Within DFT-HSE06, TaTi₂Si₆(001) (C222) (6.5 Å thick) (remark: doubtful: it includes the strain energy of another functional's geometry) is found to have a surface energy γ of 2.29 J m⁻².
Within PBEsol+DMFT, magnesium substituting for manganese (site 1 of 2) in CoFeMn₂N₄ (I-4) (1 out of 8) is found to have a long-time d-shell moment in the paramagnet (maximum over sites) of 1.130 μ_B and a maximum instantaneous local moment of a d shell of 2.254 μ_B.